DFT results

m-HfO2(001) with TiN(111) top and bottom electrodes, Ti atom (bonded to 3 N at 2.00 to 2.14 Å and 3 O at 2.03 to 2.17 Å; bonded to the added O; in the electrode's outer plane) at interstitial O (0.9 Å outside the electrode's outer plane) in a stack by LAK ΔSCF on r²SCAN geometries (remark: atoms' shifts narrowly missed their lab check; one small model of the interface) → Ti 2p core-level shift relative to the same atom in the defect-free structure 0.30 eV
wurtzite AlN [P63mc], Ti on Al's site next to Zr on Al's site, charge -2, atom: Ti with 4 N at 2.05 to 2.10 Å and 1 Zr at 2.60 Å, part of the defect by HSE06 ΔSCF on r²SCAN geometries (remark: such values missed their lab check, which had only other elements) → Ti 2p BE shift referenced to the titanium-on-aluminum defect with charge +1 -5.95 eV
baddeleyite-type HfO2, titanium-sulfur pair (TiHf–SO), charge 0, on the O site with 4 Hf at 2.14 to 2.25 Å, atom: Ti with 5 O at 1.82 to 2.48 Å and 1 S at 2.29 Å, part of the defect by r²SCAN ΔSCF (remark: such values missed their lab check, which had only other elements) → Ti 2p BE shift referenced to the titanium-on-hafnium defect with charge 0 -0.72 eV, initial-state contribution to the Ti 2p core-level shift relative to substitutional Ti on the Hf site in charge state 0 -0.80 eV, final-state contribution to the Ti 2p core-level shift relative to Ti on the Hf site in charge state 0 0.08 eV
tetragonal SrTiO3 [I4/mcm], Mo on Ti's site, charge +2, atom: Ti with 6 O at 1.93 to 1.98 Å, 5.5 Å from the defect by HSE06 ΔSCF on r²SCAN geometries (remark: such values missed their lab check, which had only other elements) → ΔEB(Ti 2p) relative to the perfect crystal 0.06 eV
4H-SiC [P63mc], Ti on Si's site next to interstitial O, 4H polytype, charge 0, on the C site with 4 Si at 1.88 to 1.90 Å and the Si site with 4 C at 1.88 to 1.89 Å, atom: Ti with 1 O at 1.91 Å and 4 C at 2.01 to 2.04 Å, part of the defect by r²SCAN ΔSCF (remark: such values missed their lab check, which had only other elements) → Ti 2p BE shift referenced to the titanium-on-silicon defect with charge 0 -0.19 eV, initial-state contribution to the Ti 2p core-level shift relative to substitutional Ti on the Si site in charge state 0 -0.22 eV, final-state contribution to the Ti 2p core-level shift relative to Ti on the Si site in charge state 0 0.03 eV
amorphous Al2O3 layer between (001)-oriented TiN electrodes, Ti atom (bonded to 6 N at 2.01 to 2.26 Å; bonded to the added N; in the electrode's outer plane) at N on O's site (2.1 Å into the amorphous Al2O3 from the electrode's outer plane) in a stack by PBEsol ΔSCF on r²SCAN geometries (remark: atoms' shifts narrowly missed their lab check; one small model of the interface; the stack has a lower, rebuilt form) → Ti 2p core-level shift relative to the same atom in the defect-free structure 0.17 eV, Ti 2p core-level shift in the initial-state approximation, with respect to the same atom in the absence of the defect 0.13 eV, Ti 2p ΔBE, final-state part (with defect minus without, same atom) 0.04 eV
β-Si3N4 [P63/m], Ge on Si's site next to Ti on Si's site, charge 0, atom: Ti with 4 N at 1.87 to 1.89 Å, part of the defect by PBEsol ΔSCF on r²SCAN geometries (remark: such values missed their lab check, which had only other elements) → Ti 2p BE shift referenced to the titanium-on-silicon defect with charge 0 -0.04 eV